Simulation summary

1. Σ49 (9-14)[11-2] symmetric tilt grain boundary in bcc Nb: r²SCAN (remark: a lower structure may exist) closest Nb-Nb approach 2.56 angstrom